Within SCAN, a (10-10) slab of HfTi2N3 (P-3m1, No. 164) (film thickness 7.9 Å) is found to have an electron work function of 4.14 eV. Within MACE-MPA-0 (machine-learned potential), HfCoNiSi2 (C2/m, No. 12) is found to have a G_H of 85.74 GPa, a polycrystalline Young's modulus (Hill) of 220.4 GPa, an isotropic Poisson ratio (VRH) of 0.285, a longitudinal sound velocity v_l (polycrystalline) of 5.754 km s⁻¹, a polycrystalline shear wave velocity of 3.152 km s⁻¹ and a Debye characteristic temperature from elastic data of 438.8 K. Within PET-OMAD-S (machine-learned potential), GaAlSbP (P3m1, No. 156) is found to have a cell volume per atom of 24.4 Å³/atom. A neutral oxygen vacancy defect (Vac_O) in scandium orthoaluminate (R3c, No. 161) (vs. pure elements, 70 atoms/cell) was studied in MACE-MPA-0 (machine-learned potential), where its defect formation energy equals 5.45 eV.